{"formula": "CsPbCl3", "sg": "#160", "xc": "PBE", "theoretical band gap [eV]": 1.96}
{"formula": "Li2CuIn", "sg": "#225", "xc": "PBEsol", "C44 [GPa]": 46.34, "orientationally averaged unscreened plasma frequency [eV]": 7.924, "product of resistivity and electron mean free path, averaged over directions [10⁻¹⁶ Ω m²]": 8.595, "isotropic Poisson ratio (VRH)": 0.334}
{"formula": "MnGeS2", "sg": "#12", "xc": "LDA", "theoretical band gap [eV]": 0.00}
{"formula": "Cd6SSe5", "sg": "#156", "xc": "vdW-DF-cx", "cell volume per atom [Å³/atom]": 28.5}
{"formula": "GeS", "sg": "#160", "xc": "PET-OMat-S (machine-learned potential)", "remark": "without LO-TO splitting", "top zone-centre optical mode [cm-1]": 220}
{"formula": "Ga3AlO6", "sg": "#146", "xc": "MACE-MPA-0 (machine-learned potential)", "cell volume per atom [Å³/atom]": 9.6}
{"formula": "WCo7", "sg": "Pmm2", "xc": "r2SCAN", "magnetic moment [μ_B/atom]": 1.38}
{"formula": "Cd2AsBr", "sg": "R-3m", "xc": "PBEsol", "density of states N(E) averaged over approximately EF ± 0.2 eV [states/eV per atom]": 0.221, "mean Fermi speed [10⁵ m/s]": 5.817}
{"formula": "zinc-blende SnGe", "xc": "MACE-MPA-0 (machine-learned potential)", "cell volume per atom [Å³/atom]": 28.5}
{"formula": "TiSiS2", "sg": "#25", "xc": "LDA", "Fermi-level density of states [states/eV per atom]": 0.185, "mean Fermi speed [10⁵ m/s]": 4.415}
{"formula": "CrFeCoCd", "sg": "#216", "xc": "LDA", "theoretical band gap [eV]": 0.00}
{"formula": "Ti2Pt2SiGe", "sg": "P-4m2", "xc": "AM05", "reciprocal of the direction-averaged inverse hole effective mass [m_e]": 0.705}